Calculated properties

ordered InSe0.5S0.5 in R3m by PET-OMAD-S+D3(BJ) (machine-learned potential) (remark: without LO-TO splitting) -> top zone-centre optical mode 275 cm^-1
Mg3Sb2 in P-3m1 by DFT (PBEsol) (remark: without LO-TO splitting) -> top zone-centre optical mode 246 cm^-1
ordered Sn0.5Ge0.5O2 in Cmmm by DFT (PBEsol) (remark: without LO-TO splitting) -> top zone-centre optical mode 773 cm^-1
ScYAlN3 in P3m1 by DFT (PBEsol) (remark: without LO-TO splitting) -> top zone-centre optical mode 659 cm^-1
lithium niobite (LiNbO2), -1.5% biaxial strain parallel to (0001) by DFT (PBEsol) (remark: without LO-TO splitting) -> top zone-centre optical mode 724 cm^-1
Mo2TiNb in Fm-3m by DFT (PBEsol) (remark: without LO-TO splitting) -> top zone-centre optical mode 274 cm^-1
AlB2-type YB2 in P6/mmm, -0.75% biaxial strain in the (10-10) plane by PET-MAD-S 1.6 (machine-learned potential) (remark: without LO-TO splitting) -> top zone-centre optical mode 603 cm^-1
palladium ditelluride in P-3m1 by PET-MAD-S 1.6 (machine-learned potential) (remark: without LO-TO splitting) -> top zone-centre optical mode 176 cm^-1